PBEsol + transition-state theory with r2SCAN vibrations gives the Si adatom on the Ir/Si-terminated (010) surface of MnP-type IrSi (bulk-terminated surface) (remark: the same calculation in r2SCAN missed its lab check on pure metals' adatoms; the perfect crystal would probably distort at 0 K; this ideal face wouldn't be stable in equilibrium; the crystal distorts easily, so it may depend on the cell; may not be converged with the cell's size) a log10(δD_s / cm³ s⁻¹) at 100 °C along [100], stoichiometric crystal of -31.3, a log10(δD_s / cm³ s⁻¹) at 300 °C along [100], stoichiometric crystal of -24.0 and a log10(δD_s / cm³ s⁻¹) at 400 °C along [100], stoichiometric crystal of -22.0. optB88-vdW//r2SCAN+rVV10 predicts that the reaction MoCl5 → MoCl4* + Cl* at a full inhibitor layer of pyrrole (bound by pyrrole → C4H4N* + ½ H2; 3.9 per nm²), less one molecule per cell, on bare TiN(100) (1.78 nm² cell) (remark: not checked against measurements; from a constrained structure, not a true saddle; the inhibitors move aside, over an unknown barrier) has an energy of the transition state with respect to the separated reactants of -2.67 eV and an inhibitor-induced shift in transition-state energy (inhibited minus uninhibited surface, each at its best site) of 2.40 eV. DFT-r2SCAN predicts that an O vacancy holding one H (charge -1; with two electrons trapped on metals) in Ga2O3 with an amorphous structure (remark: not checked against measurements; a learned potential made the glass; without the cell's charged background, about 0.2 eV higher per unit of positive charge; with the core hole its sign may differ; some sites include a lasting rearrangement of the glass; most sites are probably less stable than at charge +1) has a mean of 12 per-site averages of the initial-state O 1s XPS binding energy shift for oxygen within 4 Å of the defect, with respect to the same atoms in its absence of -0.07 eV, a defect-induced change in the average initial-state 1s binding energy of the same oxygen atoms within 4 Å of the defect (minimum across 12 sites) of -0.26 eV and an initial-state O 1s BE shift (avg. over O within 4 Å of the defect vs. same atoms without it, max. of 12 sites) of 0.27 eV. harmonic transition-state theory on optB88-vdW//rev-vdW-DF2 gives the surface reaction CHNH2_ads → CNH2_ads + H_ads on RhAl(110), Al/Rh termination (remark: the same calculation in rev-vdW-DF2 missed its lab check on barriers) a log10 kf(200 °C) in s⁻¹ of 5.9, a log10 kf(300 °C) in s⁻¹ of 7.1, a log10 kf(400 °C) in s⁻¹ of 8.0 and a log₁₀(k_−1/s⁻¹), reverse step, per site with θ = 1 for each reacting adsorbate, T = 300 °C of 5.0. ωB97M-V//ωB97X-D3(BJ) gives the gas-phase dissociation Ta(GeH3)Cl4 → Ta(GeH3)Cl3 + Cl (remark: not checked against measurements) a bond dissociation energy at 0 K of 3.78 eV. ωB97M-V//ωB97X-D3(BJ) predicts that the gas-phase dissociative electron attachment e⁻ + WCl4Br → WCl4 + Br⁻ (remark: not checked against measurements) has a reaction threshold energy from thermochemistry at 0 K of -1.30 eV. ωB97M-V/SMD//B3LYP-D4 predicts that the aqueous Si(OH)2F-H + OH⁻ reaction (Si-H bond broken) (3 additional explicit water molecules, 1 M etchant, associative mechanism) (remark: this method missed its lab check) has an electronic energy of the reactant complex relative to the isolated reactants of -97.4 kJ/mol, an electronic energy of the first saddle point (Si–O bond formation) measured from the separated reactants of -42.1 kJ/mol, an electronic energy of INT1 (adduct) relative to the isolated reactants of -101.5 kJ/mol, an electronic energy of the silicon–hydrogen bond cleavage transition state (TS2) referenced to the infinitely separated reactants of -41.6 kJ/mol, an electronic energy of the bond-cleaved second intermediate (new substituent at the center) measured from the reactants at infinite separation of -61.2 kJ/mol and an electronic energy of TS3 (H transfer) relative to the separated reactants of -58.7 kJ/mol. DFT (LDA) gives wurtzite-type AlN containing O at 6.25% of anion sites and charge-balancing cation vacancies at 2.08% of cation sites ((0001) epilayer, biaxial strain ε∥ = +1%, cell contents Al47N45O3) (remark: not checked against measurements) a longitudinal bulk acoustic wave velocity along the c axis, open circuit of 10.49 km/s.